hydroxylated monoclinic HfO2(-111), with 2.3 terminal OH and 2.3 bridging OH per nm², surface Hf atom (bonded to 7 O; 1.9 Å below the adsorbate-free surface's top heavy atom) beside reacted ClF3 (split into ClF2 (on Hf) and F (on Hf)), coverage 0.76 per nm²; PBEsol ΔSCF on r²SCAN+rVV10 geometries (remark: its lab check passed, but had no case like this; its calibration, in a metal, may not carry over; other products may be lower; less sure for a transition metal in a compound); hafnium 4f7/2 ionisation energy referred to the adsorbate-free surface's vacuum level after calibration against a single measured line 21.12 eV